Relaxed structures from a DFT study of these cases:
- a 2-atom Pd cluster on bare rutile TiO2(110)
- a single Pd adatom on bare rutile TiO2(110)
- a 3-atom Pd cluster on bare rutile TiO2(110)
- a 4-atom Pd cluster on bare rutile TiO2(110)
- a 5-atom Pd cluster on bare rutile TiO2(110)
- a 6-atom Pd cluster on bare rutile TiO2(110)

They can include metastable forms and reference structures, such as a clean host or a free molecule. Learned potentials proposed many of the starting structures, and made any amorphous part.

A slab (H12O78Pd6Ti36), relaxed in r2SCAN+rVV10 with the first 54 atoms held:
132
Lattice="10.9719 0 0 3.3121 10.4601 0 0 0 28.6" pbc="T T F"
H 0.693 0.504 2
H 3.074 2.247 2
H 5.455 3.991 2
H 7.836 5.734 2
H 10.216 7.477 2
H 12.597 9.221 2
H 6.2 1.511 2.433
O 2.484 1.582 2.391
O 4.865 3.325 2.391
H 8.581 3.255 2.433
H 10.962 4.998 2.433
O 7.245 5.068 2.391
H 2.371 6.741 2.433
O 9.626 6.812 2.391
H 4.751 8.485 2.433
O 12.007 8.555 2.391
H 7.132 10.228 2.433
O 3.415 10.298 2.391
O 6.676 0.872 3.001
O 9.057 2.615 3.001
O 11.438 4.358 3.001
O 2.846 6.102 3.001
O 5.227 7.845 3.001
O 7.608 9.588 3.001
Ti 0 0 4.27
Ti 5.486 0 4.27
O 9.032 0.152 4.27
O 4.321 1.591 4.27
Ti 2.381 1.743 4.27
Ti 7.867 1.743 4.27
O 11.413 1.895 4.27
O 6.701 3.335 4.27
Ti 4.761 3.487 4.27
Ti 10.247 3.487 4.27
O 2.821 3.639 4.27
O 9.082 5.078 4.27
Ti 1.656 5.23 4.27
Ti 7.142 5.23 4.27
O 5.202 5.382 4.27
O 11.463 6.822 4.27
Ti 4.037 6.973 4.27
Ti 9.523 6.973 4.27
O 7.583 7.125 4.27
O 2.871 8.565 4.27
Ti 6.417 8.717 4.27
Ti 11.903 8.717 4.27
O 9.964 8.869 4.27
O 5.252 10.308 4.27
O 6.676 0.872 5.538
O 9.057 2.615 5.538
O 11.438 4.358 5.538
O 2.846 6.102 5.538
O 5.227 7.845 5.538
O 7.608 9.588 5.538
O 2.421 1.737 6.304
O 4.765 3.46 6.306
O 7.157 5.21 6.293
O 9.542 6.958 6.293
O 11.929 8.704 6.291
O 3.347 10.457 6.285
Ti 8.337 6.045 7.426
Ti 10.755 7.844 7.431
O 8.644 0.707 7.528
Ti 1.277 0.886 7.5
Ti 5.902 4.286 7.502
O 9.498 4.511 7.541
O 4.8 5.933 7.523
O 11.882 6.258 7.542
O 7.189 7.664 7.519
O 3.302 7.996 7.539
O 9.581 9.413 7.515
Ti 13.193 9.601 7.471
Ti 6.709 0.851 7.626
O 4.758 1.011 7.593
O 11.006 2.449 7.551
Ti 3.604 2.592 7.63
Ti 9.075 2.59 7.627
O 7.13 2.755 7.551
O 2.42 4.204 7.564
Ti 11.46 4.338 7.63
Ti 2.86 6.092 7.615
Ti 5.264 7.81 7.623
Ti 7.635 9.56 7.63
O 5.688 9.726 7.575
O 2.366 1.75 8.8
O 4.82 3.517 8.848
O 7.168 5.237 8.832
O 9.532 6.971 8.843
O 11.899 8.708 8.824
O 14.265 10.413 8.82
O 6.762 0.814 9.531
O 9.041 2.628 9.54
O 11.404 4.388 9.515
O 2.854 6.143 9.521
O 5.269 7.755 9.524
O 7.701 9.484 9.511
O 4.341 1.578 10.626
Ti 7.148 5.217 10.612
Ti 9.531 6.973 10.618
Ti 11.918 8.703 10.604
O 5.287 10.293 10.594
Ti 0.037 0.003 10.701
O 2.849 3.619 10.67
Ti 2.41 1.716 10.787
O 11.416 1.842 10.752
Ti 7.903 1.716 10.937
Ti 4.763 3.451 10.911
Ti 10.234 3.51 10.915
Ti 1.673 5.24 10.887
Ti 4.05 6.973 10.918
O 2.807 8.526 10.923
Ti 6.441 8.691 10.908
Ti 8.83 10.435 10.892
O 9.041 0.079 10.966
O 6.763 3.385 10.962
O 9.084 5.105 10.992
O 5.293 5.387 10.989
O 11.444 6.832 10.963
O 7.628 7.088 11.004
O 9.993 8.815 11.002
O 6.626 0.935 12.08
O 9.165 2.505 12.104
O 11.506 4.298 12.058
O 2.915 6.003 12.069
O 5.15 7.991 12.073
O 7.556 9.671 12.055
Pd 4.267 9.804 13.007
Pd 3.106 0.757 13.113
Pd 5.21 2.204 13.133
Pd 1.718 2.839 13.113
Pd 3.78 4.301 13.154
Pd 10.584 1.502 13.409

A slab (H12O78Pd6Ti36), relaxed in r2SCAN+rVV10 with the first 54 atoms held:
132
Lattice="10.9719 0 0 3.3121 10.4601 0 0 0 28.6" pbc="T T F"
H 0.693 0.504 2
H 3.074 2.247 2
H 5.455 3.991 2
H 7.836 5.734 2
H 10.216 7.477 2
H 12.597 9.221 2
H 6.2 1.511 2.433
O 2.484 1.582 2.391
O 4.865 3.325 2.391
H 8.581 3.255 2.433
H 10.962 4.998 2.433
O 7.245 5.068 2.391
H 2.371 6.741 2.433
O 9.626 6.812 2.391
H 4.751 8.485 2.433
O 12.007 8.555 2.391
H 7.132 10.228 2.433
O 3.415 10.298 2.391
O 6.676 0.872 3.001
O 9.057 2.615 3.001
O 11.438 4.358 3.001
O 2.846 6.102 3.001
O 5.227 7.845 3.001
O 7.608 9.588 3.001
Ti 0 0 4.27
Ti 5.486 0 4.27
O 9.032 0.152 4.27
O 4.321 1.591 4.27
Ti 2.381 1.743 4.27
Ti 7.867 1.743 4.27
O 11.413 1.895 4.27
O 6.701 3.335 4.27
Ti 4.761 3.487 4.27
Ti 10.247 3.487 4.27
O 2.821 3.639 4.27
O 9.082 5.078 4.27
Ti 1.656 5.23 4.27
Ti 7.142 5.23 4.27
O 5.202 5.382 4.27
O 11.463 6.822 4.27
Ti 4.037 6.973 4.27
Ti 9.523 6.973 4.27
O 7.583 7.125 4.27
O 2.871 8.565 4.27
Ti 6.417 8.717 4.27
Ti 11.903 8.717 4.27
O 9.964 8.869 4.27
O 5.252 10.308 4.27
O 6.676 0.872 5.538
O 9.057 2.615 5.538
O 11.438 4.358 5.538
O 2.846 6.102 5.538
O 5.227 7.845 5.538
O 7.608 9.588 5.538
O 2.386 1.721 6.3
O 4.774 3.47 6.292
O 7.162 5.219 6.29
O 9.551 6.968 6.292
O 11.939 8.717 6.298
O 3.335 10.45 6.31
Ti 5.946 4.325 7.422
Ti 8.382 6.109 7.422
O 4.744 1.015 7.544
Ti 3.516 2.548 7.499
O 7.117 2.771 7.534
O 2.419 4.19 7.529
O 9.504 4.519 7.534
O 4.809 5.922 7.52
O 11.895 6.252 7.543
O 7.197 7.67 7.52
Ti 10.809 7.888 7.497
O 9.571 9.426 7.53
O 8.626 0.712 7.564
Ti 1.188 0.84 7.576
Ti 6.685 0.865 7.62
O 11.011 2.46 7.566
Ti 9.071 2.606 7.626
Ti 11.452 4.356 7.62
Ti 2.866 6.08 7.621
Ti 5.249 7.826 7.625
O 3.304 7.983 7.578
Ti 7.633 9.57 7.621
Ti 13.148 9.599 7.559
O 5.688 9.728 7.58
O 2.438 1.768 8.846
O 4.789 3.493 8.829
O 7.156 5.226 8.84
O 9.523 6.96 8.829
O 11.876 8.679 8.845
O 3.323 10.457 8.803
O 6.645 0.893 9.525
O 9.019 2.677 9.512
O 11.437 4.405 9.524
O 2.885 6.024 9.524
O 5.307 7.749 9.511
O 7.683 9.535 9.524
Ti 4.773 3.475 10.607
Ti 7.157 5.223 10.611
Ti 9.542 6.966 10.608
O 2.886 8.552 10.648
O 5.272 10.3 10.648
O 9.046 0.131 10.674
O 11.439 1.884 10.667
Ti 2.376 1.713 10.831
Ti 11.946 8.721 10.81
Ti 3.33 10.449 10.796
Ti 7.859 1.759 10.896
Ti 10.25 3.504 10.895
Ti 1.673 5.218 10.918
Ti 4.068 6.937 10.895
Ti 6.455 8.686 10.894
Ti 8.818 10.449 10.92
O 4.374 1.644 10.957
O 6.704 3.364 10.983
O 2.909 3.639 10.97
O 9.066 5.093 10.981
O 5.252 5.345 10.991
O 11.409 6.795 10.956
O 7.615 7.075 10.991
O 9.951 8.795 10.969
O 6.764 0.783 12.075
O 9.125 2.536 12.054
O 11.507 4.256 12.073
O 2.807 6.186 12.073
O 5.189 7.91 12.053
O 7.552 9.659 12.073
Pd 2.821 0.466 13.128
Pd 10.247 1.013 13.108
Pd 1.316 2.525 13.144
Pd 12.995 7.926 13.119
Pd 4.067 9.441 13.107
Pd 11.499 9.993 13.154

A slab (H12O78Pd6Ti36), relaxed in r2SCAN+rVV10 with the first 54 atoms held:
132
Lattice="10.9719 0 0 3.3121 10.4601 0 0 0 28.6" pbc="T T F"
H 0.693 0.504 2
H 3.074 2.247 2
H 5.455 3.991 2
H 7.836 5.734 2
H 10.216 7.477 2
H 12.597 9.221 2
H 6.2 1.511 2.433
O 2.484 1.582 2.391
O 4.865 3.325 2.391
H 8.581 3.255 2.433
H 10.962 4.998 2.433
O 7.245 5.068 2.391
H 2.371 6.741 2.433
O 9.626 6.812 2.391
H 4.751 8.485 2.433
O 12.007 8.555 2.391
H 7.132 10.228 2.433
O 3.415 10.298 2.391
O 6.676 0.872 3.001
O 9.057 2.615 3.001
O 11.438 4.358 3.001
O 2.846 6.102 3.001
O 5.227 7.845 3.001
O 7.608 9.588 3.001
Ti 0 0 4.27
Ti 5.486 0 4.27
O 9.032 0.152 4.27
O 4.321 1.591 4.27
Ti 2.381 1.743 4.27
Ti 7.867 1.743 4.27
O 11.413 1.895 4.27
O 6.701 3.335 4.27
Ti 4.761 3.487 4.27
Ti 10.247 3.487 4.27
O 2.821 3.639 4.27
O 9.082 5.078 4.27
Ti 1.656 5.23 4.27
Ti 7.142 5.23 4.27
O 5.202 5.382 4.27
O 11.463 6.822 4.27
Ti 4.037 6.973 4.27
Ti 9.523 6.973 4.27
O 7.583 7.125 4.27
O 2.871 8.565 4.27
Ti 6.417 8.717 4.27
Ti 11.903 8.717 4.27
O 9.964 8.869 4.27
O 5.252 10.308 4.27
O 6.676 0.872 5.538
O 9.057 2.615 5.538
O 11.438 4.358 5.538
O 2.846 6.102 5.538
O 5.227 7.845 5.538
O 7.608 9.588 5.538
O 2.386 1.712 6.314
O 4.779 3.459 6.291
O 7.17 5.209 6.294
O 9.556 6.957 6.3
O 11.932 8.702 6.29
O 3.357 10.455 6.3
Ti 5.951 4.299 7.417
Ti 8.368 6.088 7.443
O 8.629 0.702 7.527
Ti 3.521 2.544 7.525
O 2.423 4.188 7.523
O 4.813 5.916 7.515
O 7.206 7.663 7.505
Ti 10.793 7.846 7.47
O 9.575 9.414 7.522
Ti 13.181 9.606 7.456
Ti 6.699 0.846 7.64
Ti 1.25 0.864 7.632
O 4.754 1.008 7.565
O 11.014 2.458 7.567
Ti 9.082 2.589 7.64
O 7.118 2.761 7.552
Ti 11.454 4.344 7.648
O 9.504 4.512 7.552
Ti 2.881 6.066 7.628
O 11.898 6.263 7.555
Ti 5.255 7.814 7.63
O 3.302 7.983 7.573
Ti 7.644 9.565 7.623
O 5.684 9.728 7.592
O 10.93 0.005 8.801
O 2.428 1.766 8.847
O 4.792 3.488 8.825
O 7.163 5.222 8.841
O 9.535 6.96 8.841
O 11.878 8.716 8.837
O 6.702 0.839 9.543
O 9.034 2.608 9.521
O 11.461 4.404 9.528
O 2.897 5.998 9.526
O 5.331 7.745 9.497
O 7.689 9.499 9.521
Ti 4.781 3.451 10.606
Ti 7.18 5.191 10.616
Ti 9.555 6.935 10.623
O 2.92 8.526 10.596
O 11.429 1.835 10.658
Ti 11.942 8.681 10.665
O 5.295 10.288 10.684
Ti 3.438 10.364 10.701
O 4.367 1.631 10.936
Ti 10.269 3.407 10.911
Ti 4.067 6.894 10.893
Ti 6.523 8.664 10.858
O 9.029 0.054 11.003
Ti 2.386 1.732 11.014
Ti 7.864 1.734 10.972
O 6.714 3.356 10.976
O 2.927 3.636 10.981
O 9.086 5.077 10.963
Ti 1.669 5.201 10.953
O 5.264 5.328 10.98
O 11.433 6.801 10.979
O 7.642 7.06 11.003
O 9.995 8.789 10.997
Ti 8.877 10.449 10.976
O 5.241 7.838 12.021
O 6.697 0.857 12.086
O 9.135 2.534 12.065
O 11.532 4.214 12.074
O 2.793 6.23 12.081
O 7.555 9.656 12.08
Pd 10.007 0.375 12.962
Pd 1.188 2.389 13.083
Pd 13.172 8.152 13.103
Pd 2.995 0.48 13.271
Pd 4.486 9.235 13.27
Pd 0.781 0.6 14.901

A slab (H12O78Pd6Ti36), relaxed in PBEsol with the first 54 atoms held:
132
Lattice="10.9719 0 0 3.3121 10.4601 0 0 0 28.6" pbc="T T F"
H 0.693 0.504 2
H 3.074 2.247 2
H 5.455 3.991 2
H 7.836 5.734 2
H 10.216 7.477 2
H 12.597 9.221 2
H 6.2 1.511 2.433
O 2.484 1.582 2.391
O 4.865 3.325 2.391
H 8.581 3.255 2.433
H 10.962 4.998 2.433
O 7.245 5.068 2.391
H 2.371 6.741 2.433
O 9.626 6.812 2.391
H 4.751 8.485 2.433
O 12.007 8.555 2.391
H 7.132 10.228 2.433
O 3.415 10.298 2.391
O 6.676 0.872 3.001
O 9.057 2.615 3.001
O 11.438 4.358 3.001
O 2.846 6.102 3.001
O 5.227 7.845 3.001
O 7.608 9.588 3.001
Ti 0 0 4.27
Ti 5.486 0 4.27
O 9.032 0.152 4.27
O 4.321 1.591 4.27
Ti 2.381 1.743 4.27
Ti 7.867 1.743 4.27
O 11.413 1.895 4.27
O 6.701 3.335 4.27
Ti 4.761 3.487 4.27
Ti 10.247 3.487 4.27
O 2.821 3.639 4.27
O 9.082 5.078 4.27
Ti 1.656 5.23 4.27
Ti 7.142 5.23 4.27
O 5.202 5.382 4.27
O 11.463 6.822 4.27
Ti 4.037 6.973 4.27
Ti 9.523 6.973 4.27
O 7.583 7.125 4.27
O 2.871 8.565 4.27
Ti 6.417 8.717 4.27
Ti 11.903 8.717 4.27
O 9.964 8.869 4.27
O 5.252 10.308 4.27
O 6.676 0.872 5.538
O 9.057 2.615 5.538
O 11.438 4.358 5.538
O 2.846 6.102 5.538
O 5.227 7.845 5.538
O 7.608 9.588 5.538
O 2.422 1.734 6.305
O 4.765 3.459 6.306
O 7.158 5.212 6.296
O 9.543 6.96 6.298
O 11.932 8.708 6.295
O 3.348 10.457 6.29
Ti 8.35 6.033 7.429
Ti 10.774 7.827 7.431
O 8.643 0.71 7.529
Ti 1.289 0.871 7.504
O 7.132 2.755 7.548
Ti 5.914 4.271 7.495
O 9.502 4.511 7.537
O 4.799 5.934 7.525
O 11.883 6.256 7.538
O 7.188 7.667 7.519
O 3.304 7.993 7.538
O 9.58 9.416 7.514
Ti 13.209 9.592 7.481
Ti 6.719 0.837 7.625
O 4.76 1.01 7.595
O 11.004 2.451 7.552
Ti 3.616 2.573 7.629
Ti 9.081 2.583 7.626
O 2.421 4.206 7.567
Ti 11.471 4.326 7.633
Ti 2.872 6.082 7.617
Ti 5.272 7.801 7.624
Ti 7.647 9.546 7.636
O 5.689 9.724 7.577
O 2.369 1.749 8.793
O 4.827 3.517 8.844
O 7.171 5.241 8.831
O 9.534 6.972 8.846
O 11.9 8.701 8.826
O 14.259 10.409 8.831
O 6.764 0.812 9.533
O 9.038 2.636 9.539
O 11.403 4.391 9.52
O 2.848 6.148 9.524
O 5.269 7.751 9.528
O 7.702 9.483 9.518
O 4.344 1.577 10.597
O 2.855 3.621 10.645
Ti 7.147 5.223 10.611
Ti 9.53 6.979 10.62
Ti 11.92 8.701 10.606
O 5.286 10.293 10.576
Ti 0.031 0.017 10.727
O 11.423 1.851 10.706
Ti 2.411 1.716 10.779
Ti 7.905 1.724 10.919
Ti 4.765 3.45 10.889
Ti 10.235 3.518 10.912
Ti 1.679 5.242 10.892
Ti 4.053 6.975 10.909
O 2.804 8.524 10.943
Ti 6.439 8.701 10.908
Ti 8.833 10.447 10.897
O 9.028 0.076 10.956
O 6.77 3.392 10.956
O 9.088 5.108 10.999
O 5.296 5.388 10.983
O 11.444 6.827 10.973
O 7.629 7.094 11.007
O 9.993 8.819 11.009
O 6.624 0.958 12.083
O 9.171 2.491 12.099
O 11.513 4.289 12.063
O 2.933 5.988 12.073
O 5.15 7.983 12.075
O 7.556 9.677 12.062
Pd 4.325 9.765 12.983
Pd 3.119 0.742 13.071
Pd 5.204 2.19 13.088
Pd 1.706 2.819 13.053
Pd 3.758 4.285 13.112
Pd 10.599 1.446 13.282

A slab (H12O78Pd6Ti36), relaxed in rev-vdW-DF2 with the first 54 atoms held:
132
Lattice="10.9719 0 0 3.3121 10.4601 0 0 0 28.6" pbc="T T F"
H 0.693 0.504 2
H 3.074 2.247 2
H 5.455 3.991 2
H 7.836 5.734 2
H 10.216 7.477 2
H 12.597 9.221 2
H 6.2 1.511 2.433
O 2.484 1.582 2.391
O 4.865 3.325 2.391
H 8.581 3.255 2.433
H 10.962 4.998 2.433
O 7.245 5.068 2.391
H 2.371 6.741 2.433
O 9.626 6.812 2.391
H 4.751 8.485 2.433
O 12.007 8.555 2.391
H 7.132 10.228 2.433
O 3.415 10.298 2.391
O 6.676 0.872 3.001
O 9.057 2.615 3.001
O 11.438 4.358 3.001
O 2.846 6.102 3.001
O 5.227 7.845 3.001
O 7.608 9.588 3.001
Ti 0 0 4.27
Ti 5.486 0 4.27
O 9.032 0.152 4.27
O 4.321 1.591 4.27
Ti 2.381 1.743 4.27
Ti 7.867 1.743 4.27
O 11.413 1.895 4.27
O 6.701 3.335 4.27
Ti 4.761 3.487 4.27
Ti 10.247 3.487 4.27
O 2.821 3.639 4.27
O 9.082 5.078 4.27
Ti 1.656 5.23 4.27
Ti 7.142 5.23 4.27
O 5.202 5.382 4.27
O 11.463 6.822 4.27
Ti 4.037 6.973 4.27
Ti 9.523 6.973 4.27
O 7.583 7.125 4.27
O 2.871 8.565 4.27
Ti 6.417 8.717 4.27
Ti 11.903 8.717 4.27
O 9.964 8.869 4.27
O 5.252 10.308 4.27
O 6.676 0.872 5.538
O 9.057 2.615 5.538
O 11.438 4.358 5.538
O 2.846 6.102 5.538
O 5.227 7.845 5.538
O 7.608 9.588 5.538
O 2.423 1.739 6.325
O 4.764 3.458 6.327
O 7.156 5.207 6.311
O 9.544 6.956 6.309
O 11.932 8.703 6.308
O 3.35 10.458 6.303
Ti 8.324 6.064 7.446
O 8.644 0.706 7.549
Ti 1.266 0.908 7.525
Ti 5.888 4.303 7.527
O 4.801 5.933 7.545
O 7.191 7.664 7.537
Ti 10.743 7.862 7.452
O 9.581 9.413 7.533
Ti 13.182 9.622 7.493
O 4.758 1.011 7.618
O 11.007 2.448 7.573
O 7.131 2.755 7.576
O 2.421 4.202 7.587
O 9.5 4.51 7.563
Ti 2.851 6.105 7.646
O 11.882 6.256 7.564
O 3.303 7.995 7.563
O 5.688 9.725 7.599
Ti 6.7 0.864 7.657
Ti 3.591 2.611 7.659
Ti 9.066 2.605 7.659
Ti 11.451 4.351 7.662
Ti 5.254 7.823 7.654
Ti 7.625 9.574 7.663
O 2.367 1.75 8.843
O 4.82 3.517 8.891
O 7.17 5.238 8.869
O 9.532 6.97 8.882
O 11.899 8.707 8.859
O 14.264 10.414 8.858
O 6.762 0.81 9.57
O 9.043 2.631 9.579
O 11.404 4.387 9.557
O 2.852 6.14 9.559
O 5.274 7.753 9.562
O 7.703 9.482 9.552
Ti 11.918 8.7 10.645
O 5.29 10.29 10.638
Ti 0.038 0 10.747
O 4.344 1.576 10.679
O 2.853 3.619 10.725
Ti 7.152 5.216 10.654
Ti 9.532 6.971 10.663
Ti 2.412 1.713 10.841
O 11.417 1.843 10.801
Ti 1.677 5.24 10.942
Ti 8.834 10.433 10.948
O 9.04 0.078 11.013
Ti 7.907 1.714 10.984
Ti 4.767 3.449 10.965
O 6.768 3.381 11.009
Ti 10.236 3.508 10.97
O 5.294 5.387 11.038
O 11.447 6.828 11.019
Ti 4.054 6.971 10.965
O 2.809 8.52 10.969
Ti 6.443 8.689 10.963
O 9.087 5.102 11.052
O 7.627 7.088 11.062
O 9.993 8.815 11.062
O 6.628 0.942 12.144
O 11.509 4.297 12.123
O 2.924 5.999 12.132
O 5.144 7.994 12.136
O 7.556 9.672 12.119
O 9.17 2.494 12.17
Pd 4.258 9.79 13.085
Pd 3.109 0.746 13.193
Pd 5.226 2.2 13.217
Pd 1.713 2.843 13.188
Pd 3.789 4.316 13.24
Pd 10.562 1.501 13.5

A slab (H12O78Pd6Ti36), relaxed in PBEsol with the first 54 atoms held:
132
Lattice="10.9719 0 0 3.3121 10.4601 0 0 0 28.6" pbc="T T F"
H 0.693 0.504 2
H 3.074 2.247 2
H 5.455 3.991 2
H 7.836 5.734 2
H 10.216 7.477 2
H 12.597 9.221 2
H 6.2 1.511 2.433
O 2.484 1.582 2.391
O 4.865 3.325 2.391
H 8.581 3.255 2.433
H 10.962 4.998 2.433
O 7.245 5.068 2.391
H 2.371 6.741 2.433
O 9.626 6.812 2.391
H 4.751 8.485 2.433
O 12.007 8.555 2.391
H 7.132 10.228 2.433
O 3.415 10.298 2.391
O 6.676 0.872 3.001
O 9.057 2.615 3.001
O 11.438 4.358 3.001
O 2.846 6.102 3.001
O 5.227 7.845 3.001
O 7.608 9.588 3.001
Ti 0 0 4.27
Ti 5.486 0 4.27
O 9.032 0.152 4.27
O 4.321 1.591 4.27
Ti 2.381 1.743 4.27
Ti 7.867 1.743 4.27
O 11.413 1.895 4.27
O 6.701 3.335 4.27
Ti 4.761 3.487 4.27
Ti 10.247 3.487 4.27
O 2.821 3.639 4.27
O 9.082 5.078 4.27
Ti 1.656 5.23 4.27
Ti 7.142 5.23 4.27
O 5.202 5.382 4.27
O 11.463 6.822 4.27
Ti 4.037 6.973 4.27
Ti 9.523 6.973 4.27
O 7.583 7.125 4.27
O 2.871 8.565 4.27
Ti 6.417 8.717 4.27
Ti 11.903 8.717 4.27
O 9.964 8.869 4.27
O 5.252 10.308 4.27
O 6.676 0.872 5.538
O 9.057 2.615 5.538
O 11.438 4.358 5.538
O 2.846 6.102 5.538
O 5.227 7.845 5.538
O 7.608 9.588 5.538
O 2.384 1.709 6.315
O 4.78 3.459 6.294
O 7.172 5.208 6.298
O 9.559 6.957 6.304
O 11.935 8.7 6.293
O 3.362 10.458 6.302
Ti 5.958 4.295 7.421
Ti 8.37 6.093 7.443
O 8.629 0.702 7.525
Ti 3.521 2.543 7.51
O 2.421 4.187 7.519
O 4.814 5.918 7.516
O 7.206 7.663 7.503
Ti 10.808 7.838 7.472
O 9.575 9.415 7.521
Ti 13.185 9.614 7.458
Ti 1.253 0.847 7.644
Ti 6.7 0.841 7.638
O 4.757 1.006 7.565
O 11.015 2.46 7.572
Ti 9.084 2.591 7.648
O 7.12 2.759 7.552
Ti 11.455 4.335 7.641
O 9.506 4.509 7.551
Ti 2.887 6.065 7.631
O 11.901 6.261 7.555
Ti 5.253 7.811 7.64
O 3.302 7.979 7.574
Ti 7.654 9.56 7.62
O 5.687 9.729 7.594
O 10.929 0.001 8.799
O 2.434 1.772 8.847
O 4.793 3.493 8.823
O 7.165 5.222 8.844
O 9.536 6.956 8.843
O 11.871 8.721 8.841
O 6.707 0.836 9.546
O 9.032 2.6 9.527
O 11.462 4.41 9.532
O 2.901 5.987 9.53
O 5.337 7.747 9.499
O 7.696 9.485 9.521
O 11.426 1.825 10.629
Ti 4.784 3.461 10.602
Ti 7.182 5.191 10.619
Ti 9.556 6.926 10.624
O 2.921 8.524 10.555
O 5.309 10.29 10.644
Ti 11.935 8.679 10.67
Ti 3.46 10.346 10.717
O 4.37 1.635 10.92
Ti 10.276 3.391 10.921
Ti 1.66 5.189 10.935
Ti 4.054 6.899 10.905
Ti 6.536 8.662 10.855
O 9.023 0.044 11.038
Ti 2.398 1.734 10.969
Ti 7.862 1.737 10.977
O 6.715 3.359 10.985
O 2.929 3.634 10.98
O 9.086 5.073 10.972
O 5.266 5.333 10.981
O 11.43 6.799 10.997
O 7.646 7.059 11.014
O 9.988 8.787 11.001
Ti 8.884 10.45 10.969
O 5.254 7.824 12.024
O 6.688 0.861 12.085
O 9.133 2.529 12.072
O 11.55 4.189 12.08
O 2.779 6.228 12.086
O 7.539 9.685 12.08
Pd 10.003 0.339 12.944
Pd 1.108 2.337 13.031
Pd 13.207 8.111 13.035
Pd 2.971 0.484 13.23
Pd 4.486 9.234 13.21
Pd 0.786 0.579 14.87

A slab (H12O78Pd6Ti36), relaxed in rev-vdW-DF2 with the first 54 atoms held:
132
Lattice="10.9719 0 0 3.3121 10.4601 0 0 0 28.6" pbc="T T F"
H 0.693 0.504 2
H 3.074 2.247 2
H 5.455 3.991 2
H 7.836 5.734 2
H 10.216 7.477 2
H 12.597 9.221 2
H 6.2 1.511 2.433
O 2.484 1.582 2.391
O 4.865 3.325 2.391
H 8.581 3.255 2.433
H 10.962 4.998 2.433
O 7.245 5.068 2.391
H 2.371 6.741 2.433
O 9.626 6.812 2.391
H 4.751 8.485 2.433
O 12.007 8.555 2.391
H 7.132 10.228 2.433
O 3.415 10.298 2.391
O 6.676 0.872 3.001
O 9.057 2.615 3.001
O 11.438 4.358 3.001
O 2.846 6.102 3.001
O 5.227 7.845 3.001
O 7.608 9.588 3.001
Ti 0 0 4.27
Ti 5.486 0 4.27
O 9.032 0.152 4.27
O 4.321 1.591 4.27
Ti 2.381 1.743 4.27
Ti 7.867 1.743 4.27
O 11.413 1.895 4.27
O 6.701 3.335 4.27
Ti 4.761 3.487 4.27
Ti 10.247 3.487 4.27
O 2.821 3.639 4.27
O 9.082 5.078 4.27
Ti 1.656 5.23 4.27
Ti 7.142 5.23 4.27
O 5.202 5.382 4.27
O 11.463 6.822 4.27
Ti 4.037 6.973 4.27
Ti 9.523 6.973 4.27
O 7.583 7.125 4.27
O 2.871 8.565 4.27
Ti 6.417 8.717 4.27
Ti 11.903 8.717 4.27
O 9.964 8.869 4.27
O 5.252 10.308 4.27
O 6.676 0.872 5.538
O 9.057 2.615 5.538
O 11.438 4.358 5.538
O 2.846 6.102 5.538
O 5.227 7.845 5.538
O 7.608 9.588 5.538
O 2.386 1.711 6.332
O 4.779 3.456 6.308
O 7.173 5.207 6.31
O 9.558 6.955 6.318
O 11.934 8.7 6.307
O 3.361 10.457 6.316
Ti 5.94 4.313 7.436
O 8.63 0.701 7.546
Ti 3.511 2.555 7.549
O 2.424 4.188 7.543
O 4.815 5.917 7.535
Ti 8.358 6.104 7.466
O 7.205 7.662 7.525
Ti 10.784 7.863 7.492
O 9.575 9.411 7.542
Ti 13.176 9.624 7.473
O 4.756 1.008 7.59
O 11.016 2.457 7.59
O 7.12 2.759 7.58
O 9.505 4.509 7.579
O 11.9 6.262 7.582
O 3.301 7.982 7.599
Ti 7.636 9.575 7.649
O 5.684 9.727 7.615
Ti 1.242 0.882 7.662
Ti 6.695 0.856 7.672
Ti 9.075 2.6 7.675
Ti 11.446 4.355 7.677
Ti 2.874 6.074 7.658
Ti 5.246 7.825 7.662
O 10.928 0.004 8.84
O 2.428 1.766 8.884
O 4.793 3.49 8.858
O 7.165 5.222 8.879
O 9.534 6.96 8.878
O 11.873 8.72 8.877
O 5.331 7.747 9.537
O 6.709 0.832 9.585
O 9.039 2.6 9.565
O 11.464 4.403 9.569
O 2.902 5.994 9.565
O 7.687 9.493 9.558
Ti 4.786 3.446 10.645
O 2.92 8.521 10.643
O 11.435 1.835 10.71
Ti 7.184 5.187 10.661
Ti 9.556 6.933 10.667
Ti 11.943 8.676 10.707
O 5.299 10.288 10.743
Ti 3.441 10.359 10.745
Ti 6.531 8.663 10.907
O 4.368 1.623 10.971
Ti 7.871 1.73 11.03
O 6.717 3.35 11.028
Ti 10.272 3.406 10.974
O 2.929 3.632 11.037
O 9.092 5.073 11.018
Ti 1.671 5.195 10.996
O 5.267 5.325 11.034
O 11.438 6.797 11.029
Ti 4.072 6.889 10.951
Ti 8.882 10.448 11.029
O 9.036 0.05 11.082
Ti 2.387 1.732 11.081
O 7.644 7.058 11.063
O 9.993 8.787 11.055
O 9.132 2.54 12.133
O 11.542 4.211 12.145
O 2.793 6.221 12.145
O 5.248 7.831 12.086
O 7.549 9.665 12.145
O 6.693 0.859 12.152
Pd 10.026 0.346 13.049
Pd 1.154 2.388 13.178
Pd 13.185 8.104 13.181
Pd 3.005 0.492 13.358
Pd 4.51 9.204 13.368
Pd 0.8 0.585 15.012
